According to RPBE, Sc2ZrS4(100) (I4/mmm) has a RPBE molecular adsorption energy of CO2 of -0.17 eV.
According to RPBE, the (0001) surface of CoMn2V3O8 (R-3m) has a RPBE molecular adsorption energy of CO2 of -0.72 eV.
According to RPBE, YNi15Sb4(131) (P4/m) has a RPBE molecular adsorption energy of CO2 of -0.48 eV.